Within r²SCAN, Na3TbEr2S6 (C2/m) (remark: 4f levels left out) is found to have a formation energy relative to the convex hull of 0.0 meV atom⁻¹ and a volumetric mass density of 4.67 g/cm3.

Within r²SCAN, triclinic Nb2MoO8 (P1) is found to have an effective mass of electrons at an angle of 11° to the normal of the (100) plane of 0.91 m_e, a conduction-band effective mass at 10° to the b direction of 1.7 m_e and an electron mass 11° off the c-axis of 2.5 m_e.

hexagonal Ti3FeAl3Ge2 (P-62m) was studied in r²SCAN, where its Fermi-level density of states equals 0.47 per eV per atom.

Within r²SCAN, Mg6NiRh5 (Immm) is found to have a partial DOS of Ni 3d states at EF per eV and Ni atom of 0.63 and a partial DOS of Rh 4d states at EF per eV and Rh atom of 0.55.

tetragonal La5GaSe8 (I-4) was studied in r2SCAN+rVV10, where its me* (DOS) equals 0.75 m_e, its conduction-band effective DOS at 300 K equals 1.6e+19 per cm³, its energy separation between the two lowest conduction bands equals 0.20 eV, its effective mass (holes) equals 0.80 m_e, its hole DOS effective mass equals 1.5 m_e and its effective valence band density of states (300 K) equals 4.4e+19 per cm³.

Within r²SCAN, cubic Mn2TaSi (Fm-3m) is found to have an average QTAIM charge of Mn of -0.24 e, an average QTAIM charge of Ta of 0.91 e and an average QTAIM charge of Si of -0.44 e.

Within r²SCAN, trigonal AgBiZnF6 (P-31c) is found to have an enthalpy of formation of -2.20 eV atom⁻¹.

Within r²SCAN, tetragonal NbCoPt2 (P4/mmm) is found to have a mean Nb Bader volume of 12.0 Å³, a mean Co Bader volume of 11.2 Å³ and a mean Pt Bader volume of 17.7 Å³.

Within r²SCAN, trigonal ScTiRuO6 (P-31c) is found to have a B/G of 2.08, a vl of 7.97 km/s, a transverse elastic wave velocity vt of 4.32 km/s, an average elastic wave velocity vm of 4.82 km/s, a T_Debye of 643 K and a κL,min of 1.9 W/m-K.

Within r²SCAN, orthorhombic ScCuZn4 (Pmma) is found to have a bare Drude plasma energy of 4.87 eV, a smallest principal value of unscreened ħω_p of 3.69 eV, an energy of the lowest-lying plasmon of 12.84 eV, a LSPR quality factor −ε′/ε″ (λ = 633 nm) of 0.17, a solar-weighted absorptance of an optically thick sample of 37 % and a visible transmittance T_vis at a film thickness of 10 nm of 21 %.

Within r2SCAN shifted to the HSE06 gap, monoclinic BaCaSiO4 (P2_1/m) is found to have a static refractive index n(0) of 1.72, an electronic contribution to the dielectric constant of 2.97, a real refractive index (589 nm) of 1.74, an optical anisotropy Δn in the long-wavelength limit of 0.037, a Δn(589 nm) of 0.039 and an Abbe number (νd) of 56.

Within r²SCAN, monoclinic Ca8Pt2Sb (C2/m) (remark: metallic, and in good metals electrons carry most of the heat) is found to have a B/G of 3.15, a vl of 3.45 km/s, a transverse elastic wave velocity vt of 1.63 km/s, an average elastic wave velocity vm of 1.83 km/s, a T_Debye of 174 K and a κL,min of 0.38 W/m-K.